Simulation summary

When a Zn atom (bonded to 4 O at 1.89 to 2.04 Å) (the lower in coupling of 2 such) in amorphous In-Zn oxide (In:Zn = 1:1) (defect-free, quenched sample 1) is calculated with DFT (r2SCAN) (remark: such values missed their lab check; a learned potential made the glass), the C_Q(⁶⁷Zn) is -23.6 MHz and the quadrupole asymmetry parameter η is 0.88. We ran harmonic transition-state theory on optB88-vdW//rev-vdW-DF2 on c-[C(C(CH2)2)CH(O)CHC(CH)CHCH]* → c-[C(C(CH2)2)CH(O)CHC(C)CHCH]* + H* on Ru(0001) (remark: the same calculation in rev-vdW-DF2 missed its lab check on barriers) and found that its log10 of the forward rate constant in s⁻¹ at 200 °C is 10.1, its log10 of the forward rate constant in s⁻¹ at 300 °C is 10.7, its log10 of the forward rate constant in s⁻¹ at 400 °C is 11.1 and its 300 °C reverse rate constant per site at unit coverages, log10(k/s⁻¹) is 8.0. We ran hybrid DFT (HSE06) on the gallium vacancy in InGaZnO4 (space group P2/m, No. 10) (Ga and Zn ordered in rows, charge -2, spin 1/2, about Cs symmetry, nucleus: Ga with 5 O at 1.81 to 2.15 Å, 2.15 Å from the atom with the most spin) (remark: this charge is never the stable one; a lower, rearranged state exists; the state is in doubt; the isotropic part lacks core polarization) and found that its gallium-69 hyperfine parameter along the principal axis of weakest coupling is -52.4 MHz, its ⁶⁹Ga A-tensor eigenvalue of intermediate magnitude is -53.2 MHz and its largest-magnitude principal value of the ⁶⁹Ga hyperfine tensor is -55.3 MHz. When the reaction Co(tmeda)Cl2* → CoCl2* + tmeda* on Co/Si-terminated CoSi(100) (tmeda: tetramethylethylenediamine) is calculated with harmonic transition-state theory on RPBE//rev-vdW-DF2 (remark: no saddle, and the path may rise further), the log10 of the forward rate constant in s⁻¹ at 200 °C is 13.0, the log10 of the forward rate constant in s⁻¹ at 300 °C is 13.1, the log10 of the forward rate constant in s⁻¹ at 400 °C is 13.1, the 300 °C reverse rate constant per site at unit coverages, log10(k/s⁻¹) is 11.2 and the log10 of the fraction of gas-phase collisions with the surface that lead to reaction at 300 °C is 0.0. We ran ωB97M-V//r²SCAN+rVV10 on the reaction N-H* + HfCl4 → N-HfCl3* + HCl at a full inhibitor layer of 2,2,6,6-tetramethyl-3,5-heptanedione (enol) (bound by Hthd + NH2* → C11H19O2* + NH3; 1.7 per nm²), less one molecule per cell, on amorphous Si3N4 with 4.3 NH2 and 4.3 NH per nm² (1.16 nm² cell) (remark: not checked against measurements; its edge-sharing tetrahedra may be unusually reactive; one patch of a glass that a learned potential made; the reference layer relaxed to a lower form; the slab has a lower form) and found that its saddle-point energy relative to the isolated reactants is -0.98 eV, its activation energy from the adsorbed state is 1.28 eV, its change in transition-state energy due to the inhibitor (inhibited − uninhibited, most favorable site on each) is 0.35 eV, its reaction energy with the products still adsorbed, referenced to the separated reactants is -1.22 eV and its ΔE_rxn (separated reactants → separated products) is -0.81 eV. When a substrate-free ZrO2 film 5 cation layers thick, cut parallel to the (111) plane of the monoclinic P21/c crystal (with 6 H2O taken up on each face per 49 Å² cell) is calculated with one-shot HSE06 on r²SCAN+rVV10 orbitals and geometries (remark: not checked against measurements; some molecules are loosely bound and turn easily; sensitive to the arrangement of H; the k-mesh can miss a band edge), the depth of the bulk conduction band minimum below the mean vacuum level of the two faces is 1.60 eV. We ran hybrid DFT (HSE06) on an O vacancy with added 2 H near the interface of Al2O3 on Si(001) (0.2 Å into the amorphous Al2O3 from interface 1, the upper (001) face of Si against Al2O3) (remark: one site in one model; shallow levels aren't counted; the passivant doesn't stay bonded at the defect; includes a wider rearrangement of the stack; its depth differs with its charge) and found that its most stable defect charge state with the Fermi energy at the top of the silicon valence band is 2 e and its equilibrium charge state at EF = EC in Si is 0.00 e. We ran DFT (r2SCAN) on an O atom (bonded to 2 In and 1 Ga; 3.63 Å from the defect) at an O vacancy (charge 0; the missing O was bonded to 3 In; nearest metals In at 1.5 Å, In at 2.1 Å, In at 2.5 Å, Zn at 2.8 Å and Zn at 3.3 Å) in In-Ga-Zn oxide (amorphous, 4:2:3 metal atomic ratio) (remark: such values missed their lab check; a learned potential made the glass) and found that its C_Q(¹⁷O) is 5.04 MHz and its quadrupole asymmetry parameter η is 0.30.